{"formula": "O vacancy holding one H in amorphous In-Sn oxide (In:Sn = 1:1)", "case": "mean over sites", "xc": "r²SCAN", "remark": "a learned potential made the glass; not checked against measurements", "insertion energy per H into the vacancy from H₂ gas, empty charge state 0, filled charge state +1, EF = CBM (negative means favourable) [eV]": -0.50, "insertion energy per H into the vacancy from H₂ gas, empty charge state +2, filled charge state +1, EF = CBM (negative means favourable) [eV]": -0.09}
{"formula": "MFM capacitor of tetragonal (P4mm) PbZr₀.₅Ti₀.₅O₃ (001) with its TiC(001) top and bottom electrodes shorted", "case": "16 cation planes thick, ending in (Zr,Ti)O2 below and PbO above, ordered alloy, rock-salt TiC strained to fit the film, abrupt single-domain model", "xc": "RPBE on r2SCAN+rVV10 geometries", "remark": "not checked against measurements; the electrode is strained by up to 7.7%; carriers spilled into the film in r2SCAN+rVV10, so barriers and fields reflect a pinned band edge, not the interface", "ΦBn(P↑) − ΦBn(P↓), averaged over both interfaces [eV]": -0.32}
{"formula": "amorphous In-Ga-Zn oxide (In:Ga:Zn = 1:1:4)", "case": "O atom (bonded to 2 Ga and 2 Zn; to 2 Ga and 1 Zn without the defect; 2.56 Å from the defect) at an O vacancy holding one H (charge -1; as H on metal; the missing O was bonded to 2 Ga and 2 Zn; nearest metals Zn at 1.3 Å, Ga at 1.9 Å, Ga at 2.4 Å, Zn at 2.5 Å and Zn at 2.9 Å)", "xc": "HSE06 on r2SCAN geometries", "remark": "such values missed their lab check; a learned potential made the glass; metals trap two of the electrons, and in HSE06 such forms are almost never as stable as charge +1", "¹⁷O C_Q [MHz]": 4.07}
{"formula": "gaseous Fe(cod)", "case": "name: (1,5-cyclooctadiene)iron", "xc": "PBE0-D3(BJ)//ωB97X-D3(BJ)", "remark": "not checked against measurements", "vertical IP [eV]": 5.45, "first adiabatic ionization energy [eV]": 5.22}
{"formula": "F⁻-mediated splitting of Sc(OH)₂(H₂O)-OSc(OH)₂(H₂O) (Sc₂O₃ model cluster) at its Sc–O bond under aqueous conditions", "case": "3 further explicit waters, etchant at 1 mol/L, a path on which the metal first binds the new group", "xc": "r2SCAN-D4/SMD//B3LYP-D4", "remark": "this method missed its lab check; the metal has fewer neighbors than in many solids, so may react far more easily than its film; the metal may hold too few waters; ωB97M-V's barriers on metals are below measured ones; forms with a further bridge, which can be much lower, were left out", "activation free energy at 25 °C (largest rise from the reactants or any earlier minimum) [kJ mol⁻¹]": 26.4, "decadic logarithm of the Eyring–Polanyi rate per bond in s⁻¹ at 25 °C with etchant at 1 mol dm⁻³": 8.2}
{"formula": "bare Co(0001)", "case": "Cl atom (in Cl4Ta; bonded to Ta, and to Co of the surface; one of 2 alike) of the adsorbed product of the step TaCl5 → TaCl4* + Cl*, coverage 1.19 per nm²", "xc": "r2SCAN+rVV10", "remark": "the product may have lower forms", "interatomic distance between bonded Cl and Ta atoms [Å]": 2.38, "Cl(adsorbate)-Co(surface) bond distance [Å]": 2.54, "z coordinate relative to the highest non-hydrogen atom of the slab without adsorbate [Å]": 2.6}
{"formula": "clean (2 × 1) Si(001) surface", "case": "gain peak (mostly the symmetric N-H stretch of NH2 bonded to Ge) in the infrared difference spectrum (after less before, reacting groups only, field normal to the surface, 20 cm-1 line width) of the step NH3(g) → NH2* + H* (at neighbouring atoms of two dimers in one row (bare Ge and bare Ge)), 2.4 nm² cell", "xc": "r2SCAN+rVV10", "remark": "not checked against measurements; the product may have lower forms", "infrared intensity per cell of a single line as high as the gain peak [km/mol]": 2.3}
{"formula": "bare tungsten (110) facet", "case": "etch step CF4(g) → CF2 (on 1 W) + 2 F (each on 1 W) (CF4 breaking its C-F bond), 1.13 nm² cell", "xc": "rev-vdW-DF2//r2SCAN+rVV10", "remark": "not checked against measurements", "activation barrier relative to the adsorbed state [eV]": 1.10, "transition-state energy vs. reactants at infinite separation [eV]": 0.97, "transition-state energy relative to the final state, ETS − EFS [eV]": 3.55, "overall barrier height, max(Ej − Ei) for state j after state i [eV]": 1.10}
{"formula": "amorphous HfO2 between Ti3AlC(001) electrodes", "case": "Ti atom (bonded to 2 C at 2.08 to 2.09 Å, 1 O at 2.08 Å and 2 Al at 2.86 to 2.91 Å; bonded to the added O; 2.1 Å into the electrode from the electrode's other outer plane) at interstitial O (4.0 Å into the electrode from the electrode's outer plane) in a stack", "xc": "r²SCAN", "remark": "one small model of the interface; the stack's own moments are left out", "Bader partial charge q of titanium (ground state) [e]": 1.38}
{"formula": "In₂O₃ in the amorphous phase", "case": "O atom (bonded to 5 In; 2.77 Å from the defect) at interstitial H (charge -1; as H on metal; nearest metals In at 1.8 Å, In at 2.0 Å, In at 2.9 Å, In at 3.1 Å and In at 3.1 Å)", "xc": "HSE06 on r2SCAN geometries", "remark": "such values missed their lab check; a learned potential made the glass; usually not the lowest form at this charge; includes a lasting rearrangement of the glass; the sign means little, as η is near 1", "¹⁷O C_Q [MHz]": -1.20}
{"formula": "scission of the Si-N bond of Si(NH₂)F₂-N(SiH₃)₂ (a Si3N4 model cluster) by H₂PO₄⁻ in aqueous solution", "case": "3 further explicit waters, etchant at 1 mol/L, associative path", "xc": "ωB97M-V/SMD//B3LYP-D4", "remark": "this method missed its lab check", "ΔE_elec of the reactant complex vs. separated reactants [kJ mol⁻¹]": -31.5, "electronic energy ΔE of the first intermediate (an adduct) with the separated reactants as zero [kJ mol⁻¹]": -73.6, "electronic energy change from the isolated reactants to transition state 2 (2 transfers of hydrogen) [kJ mol⁻¹]": -49.0, "electronic energy of the second reaction intermediate (adduct) measured from the reactants at infinite separation [kJ mol⁻¹]": -98.2, "electronic energy of TS3 (Si–O bond formation) relative to separated reactants [kJ mol⁻¹]": -81.9, "ΔE(IM3, adduct) relative to separated reactants [kJ mol⁻¹]": -110.3}
{"formula": "dicobalt hexacarbonyl tert-butylacetylene adsorbed on fluorinated bixbyite Y2O3(111), with 3.1 bridging F per nm²", "case": "coverage 0.52 per nm², intact", "xc": "RPBE-D3//r2SCAN+rVV10", "remark": "not checked against measurements; a bond of the surface opens", "E_ads (negative for stable adsorption) [eV]": -0.71}
{"formula": "an O vacancy near the interface of amorphous HfO2 on amorphous SiO2", "case": "2.0 Å into the amorphous HfO2 from interface 2, total charge +1, reaction: H in the O vacancy → the vacancy + H on a nearby anion", "xc": "HSE", "remark": "one path at one site in one model; not checked against measurements", "forward energy barrier [eV]": 3.23, "back-reaction barrier, Eb,rev [eV]": 0.78, "reaction energy ΔEr (EFS − EIS) [eV]": 2.45}
{"formula": "amorphous gallium zinc oxide with an atomic Ga:Zn ratio of 5:1", "case": "O atom (bonded to 3 Ga at 1.85 to 1.89 Å) (the lower in coupling of 2 such), defect-free, quenched sample 7", "xc": "LAK on r2SCAN geometries", "remark": "such values missed their lab check; a learned potential made the glass", "¹⁷O C_Q [MHz]": 4.62}
{"formula": "bilayer of GaSe-type In2SSe (Se-In-In-S from the bottom) on GaSe-type In2SSe (S-In-In-Se from the bottom) with its upper layer shifted 7/12 of the cell's long diagonal from AbbA AccA stacking", "case": "sites lettered from the bottom, anions in capitals, AbbA BaaB is at 1/3", "xc": "r2SCAN+rVV10", "remark": "not checked against measurements", "ΔE relative to AbbA BaaB stacking [meV per unit cell]": 12.28, "vertical distance between the nearest atomic planes of adjacent layers [Å]": 3.221}
{"formula": "GaAs", "case": "interstitial ruthenium, net spin 1 μB at charge +1 and 2 μB at charge 0", "xc": "r2SCAN + one-dimensional multiphonon theory with HSE06 coupling", "remark": "the carrier changes its orbital on the way; other routes probably dominate; such values missed their lab check badly, and real capture can be far faster", "direct multiphonon electron capture cross-section at 300 K, charge state +1 [cm²]": 3.8e-22}
{"formula": "AlN", "case": "defect pair of an aluminum-site vacancy and zirconium substituting for aluminum, charge -1, spin 1/2, about C1 symmetry, nucleus: Al with 4 N at 1.86 to 1.89 Å, 1.89 Å from the atom with the most spin", "xc": "PBEsol on HSE06 geometries", "integrated spin magnetization in the atom's Voronoi volume [electrons]": 0.004}
{"formula": "2×1-reconstructed clean Ge(001)", "case": "reaction SnH4(g) → SnH3* + H* (dissociative adsorption) at the two atoms of one dimer (bare Ge and bare Ge), 2.56 nm² cell", "xc": "r2SCAN+rVV10", "TS distance between the Sn and Ge atoms that become bonded [Å]": 3.08, "TS distance between the H and Ge atoms that become bonded [Å]": 1.67, "transition-state interatomic distance of the Sn–H bond broken in the reaction [Å]": 1.98, "lower bound on the magnitude of the imaginary frequency at the transition state [cm-1]": 80}
{"formula": "α-Ga₂O₃", "sg": "R-3c, No. 167", "case": "arsenic substituting for oxygen, charge +5, As relaxed off the site, like an interstitial beside a vacancy, no free-carrier scattering, 1e20 defects/cm³", "xc": "r2SCAN + T-matrix and Boltzmann transport", "remark": "this method missed its lab check on dopants that give free carriers; the defect's scattering is probably a little low; rough, as a distortion around the defect is nearly unstable", "mean phonon scattering rate at 1.5 THz due solely to defect-induced IFC changes [ns⁻¹]": 76, "mean phonon scattering rate at 2 THz due solely to defect-induced IFC changes [ns⁻¹]": 230, "mean phonon scattering rate at 3 THz due solely to defect-induced IFC changes [ns⁻¹]": 350, "mean phonon scattering rate at 4 THz due solely to defect-induced IFC changes [ns⁻¹]": 250, "mean phonon scattering rate at 6 THz due solely to defect-induced IFC changes [ns⁻¹]": 260, "mean phonon scattering rate at 8 THz due solely to defect-induced IFC changes [ns⁻¹]": 270}
{"formula": "the reactant complex of the gas-phase protolysis NiH(tmeda)Cl + H2 → NiH2(tmeda) + HCl", "case": "triplet; tmeda: tetramethylethylenediamine", "xc": "ωB97X-D3(BJ)", "d(H–Cl) for the bond formed by the reaction [Å]": 2.90, "MBO of the H–Cl bond that forms in the reaction": 0.00}
{"formula": "amorphous In-Ga-Zn oxide (In:Ga:Zn = 2:1:3)", "case": "In atom (bonded to 5 O; to 6 O without the defect; 2.56 Å from the defect) at an O vacancy (charge +2; the missing O was bonded to 2 In and 2 Zn; nearest metals In at 2.3 Å, In at 2.6 Å, Zn at 2.7 Å, Zn at 3.0 Å and Zn at 3.1 Å)", "xc": "LAK on r2SCAN geometries", "remark": "such values missed their lab check, which had only other elements; a learned potential made the glass", "C_Q (e²qQ/h) of ¹¹⁵In [MHz]": -238}
{"formula": "the reactant complex of the gas-phase reaction MoO2(acac)2 + cyclo[NHSiH2NHSiH2] → MoO2(cyclo[NSiH2NHSiH2])(acac) + Hacac", "case": "singlet; second reactant: a molecular model of a silazane ring of two Si; surface modeled: silicon nitride; Hacac: acetylacetone (enol), acac: acetylacetonate", "xc": "PW6B95-D3(BJ)//ωB97X-D3(BJ)", "remark": "not checked against measurements; a structure keeps a stray imaginary mode", "enthalpy relative to the separated reactants at 298 K [kJ mol⁻¹]": -35.7}
{"formula": "Be at an Ta site in a-TaC", "case": "mean over sites", "xc": "PBEsol on r2SCAN geometries", "remark": "not checked against measurements; a learned potential made the glass", "site-substitution energy against elemental bulk Be and Ta [eV]": 2.40}
{"formula": "AlClF₂(ads) → AlClF(ads) + F(ads) on RuAl(110) with mixed Al/Ru termination", "xc": "optB88-vdW//rev-vdW-DF2", "remark": "this method puts whole depositions too far uphill", "reaction energy relative to isolated adsorbed species, without coadsorbate interactions [eV]": 0.58}
{"formula": "hydroxylated α-Al2O3(0001), with 5.1 terminal OH and 5.1 bridging OH per nm²", "case": "C atom (in C9H24HfN3; bonded to 2 H, N and C; one of 3 alike) of the adsorbed product of the step O-H* + Hf(NEtMe)4 → O-Hf(NEtMe)3* + HNEtMe, coverage 0.73 per nm²", "xc": "r2SCAN+rVV10", "remark": "the product may have lower forms", "interatomic distance between bonded C and H atoms [Å]": 1.10, "interatomic distance between bonded C and N atoms [Å]": 1.45, "length of the C–C bond [Å]": 1.52, "z coordinate relative to the highest non-hydrogen atom of the slab without adsorbate [Å]": 3.3}
{"formula": "cubic Dy₂O₃", "case": "rhodium substituting for dysprosium, on the 8a site with 6 O neighbours at a mean 2.28 Å", "xc": "r2SCAN with HSE06 band edges", "remark": "less sure for a partly filled d or f shell; a charge may not be stable; an unsure finite-size correction; the host's gap may be too narrow", "(3-/4-) transition level above the valence band [eV]": 5.23, "(3-/4-) transition level below the conduction band [eV]": 0.22}
{"formula": "amorphous indium zinc oxide with an atomic In:Zn ratio of 1:2", "case": "In atom (bonded to 5 O; 3.72 Å from the defect) at an O vacancy holding one H (charge -1; as H on metal; the missing O was bonded to 3 In and 1 Zn; nearest metals In at 2.2 Å, In at 2.2 Å, Zn at 2.3 Å, In at 2.3 Å and In at 3.1 Å)", "xc": "LAK on r2SCAN geometries", "remark": "such values missed their lab check, which had only other elements; a learned potential made the glass; it may ionize in a larger cell; metals trap two of the electrons, and in HSE06 such forms are almost never as stable as charge +1", "C_Q (e²qQ/h) of ¹¹⁵In [MHz]": 185}
{"formula": "gaseous GeH3F", "case": "name: fluorogermane", "xc": "binary-encounter-Bethe (BEB) theory on G0W0 levels//ωB97X-D3(BJ)", "remark": "not checked against measurements", "Maxwellian EII rate coefficient at kT_e = 2 eV [m³/s]": 4.6e-17, "Maxwellian EII rate coefficient at kT_e = 3 eV [m³/s]": 5.7e-16, "Maxwellian EII rate coefficient at kT_e = 5 eV [m³/s]": 5e-15, "Maxwellian EII rate coefficient at kT_e = 10 eV [m³/s]": 3.1e-14}
{"formula": "SiO₂/Si(110) interface", "case": "O atom (bonded to 1 B at 1.36 Å and 1 Si at 1.63 Å with an angle of 141°; bonded to the added B; 1.7 Å into the amorphous SiO2 from the interface) at a Si dangling bond (backed by two O and one Si) with B in place of the Si (charge 0; 1.0 Å into the amorphous SiO2 from the interface) in a stack", "xc": "PBEsol ΔSCF on HSE06 geometries", "remark": "atoms' shifts narrowly missed their lab check; one small model of the interface", "EB(O 1s, with defect) − EB(O 1s, same atom without defect) [eV]": 0.36, "initial-state contribution to the O 1s core-level shift relative to the same atom without the defect [eV]": 0.42, "O 1s ΔBE, final-state part (with defect minus without, same atom) [eV]": -0.06}
{"formula": "clean (0001) surface of β-Si₃N₄", "case": "O atom (in C12H9Co2O6; bonded to C, and to Si of the surface; O-C 1.23 Å, O-surface Si 1.74 Å) of reacted dicobalt hexacarbonyl tert-butylacetylene (split into C12H9Co2O6 (on N and Si) and H (on N)), coverage 0.67 per nm²", "xc": "PBEsol ΔSCF on r2SCAN+rVV10 geometries", "remark": "its lab check passed, but had no case like this; the surface is metastable, as it has a lower form; other products may be lower", "O 1s core ionization energy (relative to the vacuum level of the surface with no adsorbate, calibrated using one experimental peak) [eV]": 539.19}
{"formula": "interstitial B near the a-Al₂O₃/a-InGa₃Zn₂O₈ interface", "case": "1.4 Å into the amorphous InGa3Zn2O8 from interface 2, bonded to 4 O at charge +3, bonded to 1 Ga + 2 O at charge +1", "xc": "HSE", "remark": "one site in one model; the defect moves or rebonds away from this site", "net spin moment of the cell at charge +1 [μB]": 0.00, "shortest bond distance from the B atom, to a neighbouring O, charge state +1 [Å]": 1.333, "IAO charge of the B atom, charge state +1 [e]": 0.24}
{"formula": "amorphous indium gallium oxide with an atomic In:Ga ratio of 2:1", "case": "In atom (bonded to 6 O; 3.77 Å from the defect) at an O vacancy (charge +2; the missing O was bonded to 1 In and 2 Ga; nearest metals Ga at 2.1 Å, Ga at 2.2 Å, In at 2.3 Å, Ga at 3.2 Å and In at 3.5 Å)", "xc": "r²SCAN", "remark": "such values missed their lab check, which had only other elements; a learned potential made the glass", "C_Q (e²qQ/h) of ¹¹⁵In [MHz]": 178, "EFG asymmetry parameter η": 0.25}